Computed values

## reaction MoCp(CO)2(NO)* → Mo(CO)2(NO)* + (Cp)* on Mo(321) precovered with 1.8 (Cp) per nm², periodic surface cell of 1.67 square nanometres
rev-vdW-DF2 results
remark: the barrier may be far too high, as the path may not begin at the reactant's lowest pose
Mo-C distance in the transition state (breaking bond): 2.76 Å
magnitude of the transition state's imaginary frequency (rigid slab): 47 cm-1
net Bader charge on the adsorbate in the transition state: -3.73 e
zero-point correction to the forward barrier: -0.11 eV